Calculated properties

- V2MnRu3 (space group P4/mmm): r²SCAN heat of formation -0.33 eV atom⁻¹
- CdPdNpO6 (space group P-31c): r²SCAN heat of formation -1.77 eV atom⁻¹
- C4H12AlN (space group P2_1/c): r2SCAN+rVV10 heat of formation -0.18 eV atom⁻¹
- Y5MgPd6 (space group Immm): r²SCAN heat of formation -0.85 eV atom⁻¹
- Ba2MgFe2B2P4O18 (space group P1): r2SCAN+U heat of formation -2.73 eV atom⁻¹
- ZnMn3F8 (space group C222): r2SCAN+U heat of formation -2.78 eV atom⁻¹
- Tl3AgU2S6 (space group C2/m): r2SCAN+rVV10 heat of formation -1.10 eV atom⁻¹
- SrRuGa6 (space group P4/mmm): r²SCAN heat of formation -0.35 eV atom⁻¹
- Gd2MoO6 (space group I4_1/acd): r²SCAN heat of formation -3.14 eV atom⁻¹
- Ti2CuZn6 (space group Cmmm): r²SCAN heat of formation -0.13 eV atom⁻¹
- TlAg2MnBr6 (space group R3): r2SCAN+U+rVV10 heat of formation -0.71 eV atom⁻¹
- Ti4WIn3 (space group P4/mmm): r²SCAN heat of formation -0.20 eV atom⁻¹